## Zr4CuC2N in R-3m
HISS results
DOS within ~0.2 eV of EF: 0.361 states/eV per atom

## Pt4Zn3Ga in I4/mmm
HSE06 results
remark: doubtful: it includes the strain energy of another functional's geometry
heat of formation: -0.75 eV per atom

## Pd5Al6 in C2/m, neutral Pd-on-Al antisite (13-fold site), 33-atom cell, Al-rich
r2SCAN+D3(BJ)-ATM results
energy of formation: 2.56 eV

## ScTiP (100) in P4/nmm, 13.0 Å film
r2SCAN results
work function Φ: 3.76 eV

## Mn6BSiGe in P-6
MACE-MPA-0 (machine-learned potential) results
B0: 136 GPa

## NbRh in P2/m
PBEsol results
DOS within ~0.2 eV of EF: 0.994 states/eV per atom

## Zr3Pd4P4 in Immm, tellurium dopant on a phosphorus site (8-fold site), 1 in 12
PBEsol results
energy of substitution: 1.37 eV

## Ti2W2C3 in C2/m, (010) surface, 7.6 Å film
r2SCAN+SOC results
remark: doubtful: it includes the strain energy of another functional's geometry
surface formation energy: 3.43 J m-2

## CrTi2ZrN4 (11-20) in R3m, 4.6 Å film
r2SCAN results
remark: doubtful
work function Φ: 3.45 eV

## FeRhCo2 (100) in I-4m2, 3.6 Å film
r2SCAN results
magnetic moment: 2.09 Bohr magnetons per atom

## NbCoAl in Pnma, (010) surface, 3.9 Å film
HSE06 results
work function Φ: 4.64 eV

## Ti2SnO6 in P-31m, zirconium dopant on a titanium site, 1 in 6
HSE06 results
theoretical largest energy gap near the Fermi level: 3.481 eV
theoretical energy gap between occupied and unoccupied states: 3.481 eV

## Ag2Ga2SSe3 in C2, (100) surface, 5.4 Å film
r2SCAN results
theoretical direct gap Eg,dir: 1.867 eV

## Cu9AlIn2 in Immm
HSE06 results
remark: doubtful: it includes the strain energy of another functional's geometry
heat of formation: -0.08 eV per atom

## LaRuNiAs2 (100) in P4/nmm, 8.5 Å film
PBEsol results
work function Φ: 4.05 eV

## ZrCd in P4/nmm, neutral vacant cadmium site, 36-atom cell
HISS results
DOS within ~0.4 eV of EF: 0.556 states/eV per atom

## Rb3CrH6 in Fm-3m, (110) surface, 9.3 Å film
HISS results
conduction band minimum below the vacuum level: 1.61 eV

## CsRb3Sn4Bi4 in Cm
vdW-DF results
remark: doubtful: it includes the strain energy of another functional's geometry
enthalpy of mixing ΔH_mix from the P63mc end members CsSnBi and RbSnBi: 1.031 meV atom⁻¹

## PtV2S6 in C2/m
r2SCAN+D3(BJ) results
DOS within ~0.2 eV of EF: 0.177 states/eV per atom

## hexagonal Gd2O3, titanium dopant on a gadolinium site, 1 in 12
PBEsol results
net magnetic moment of the simulation cell (spin only): 76 Bohr magnetons
largest atomic spin magnetic moment: 6.751 Bohr magnetons

## Ca2MgPd3Sb4 in P-4m2, neutral vacant antimony site (site 1 of 3), 30-atom cell
r2SCAN results
average outward breathing displacement of the defect's nearest neighbours: 0.080 Å
max. displacement of host atoms: 0.237 Å

## Pd2Ni2AgIn5 in P3m1, (11-20) surface, 6.6 Å film
r2SCAN+rVV10 results
surface formation energy: 1.23 J m-2

## Ge5Si7 in Pm, C substituting for Ge (site 1 of 5), 1 in 10
PBEsol results
energy of substitution: 1.32 eV

## Ta2Al (001) in I4_1/amd, 6.5 Å film
r2SCAN+SOC results
DOS within ~0.2 eV of EF: 0.700 states/eV per atom

## MgAg2SnTe4 in I-42m
SevenNet-l3i5 (machine-learned potential) results
mean atomic volume: 34.5 Å³ per atom

## CsC2N5 (001) in C2/c, 12.0 Å film
HSE06 results
theoretical direct gap Eg,dir: 5.944 eV

## La2Ir4ZnGe3 in P-4m2, mercury dopant on a zinc site, 1 in 4
N12 results
remark: doubtful: it includes the strain energy of another functional's geometry
energy of substitution: 1.36 eV

## MgCd6ZnSe8 in I-4m2, neutral hydrogen interstitial defect, 32-atom cell
r2SCAN results
max. displacement of host atoms: 0.574 Å

## Fe11Si5 in Pm-3m
MS2 results
DOS within ~0.4 eV of EF: 0.501 states/eV per atom
spin polarisation of the electronic states near the Fermi level: 77.79 %
largest atomic spin magnetic moment: 2.757 Bohr magnetons

## NbFeIrAl in F-43m
PBEsol+DMFT results
long-time d-shell moment in the paramagnet (maximum over sites): 1.184 Bohr magnetons
maximum instantaneous local moment of a d shell: 1.956 Bohr magnetons

## LaGaGe in P3m1
r2SCAN results
lattice parameter along the a axis: 4.225 Å
c lattice constant: 4.604 Å

## La2Rh3AuGa4 in P-4m2, neutral Au-on-La antisite, 30-atom cell
PBEsol results
DOS within ~0.4 eV of EF: 0.596 states/eV per atom